First-principles data

SevenNet-l3i5 (machine-learned potential) predicts that orthorhombic AlAs4Sb3 in Pmm2, no. 25 has a formation energy of -0.05 eV per atom.